Within r²SCAN, Ge on Nb's site in amorphous Ni60Nb40 (mean over sites) (remark: not checked against measurements; a learned potential made the glass; only 1 site gave a value; sites were chosen for an easy hop of the host's atom) is found to have an Em (hop into adjacent Nb vacancy) of 0.24 eV.